Computed values

Compound & Space group & Functional & Result \\
\hline
Tl$_2$SrCl$_4$ & P4/mmm, No. 123 & r²SCAN+rVV10 & mass per unit volume 5.48 g/cm^3; energy of cohesion 3.58 eV per atom \\
Th$_2$N$_2$ClF & P4mm, No. 99 & r²SCAN+rVV10 & mass per unit volume 8.46 g/cm^3; energy of cohesion 6.80 eV per atom \\
ScWC$_2$ & P6$_3$/m, No. 176 & r2SCAN & mass per unit volume 9.42 g/cm^3; energy of cohesion 7.28 eV per atom; total DOS at the Fermi energy 0.316 per eV per atom \\
Li$_2$ScIn & Fm-3m, No. 225 & PBE & mass per unit volume 3.96 g/cm^3; energy above the convex hull of competing phases 15 meV atom⁻¹; energy of cohesion 2.68 eV per atom; total DOS at the Fermi energy 0.29 per eV per atom \\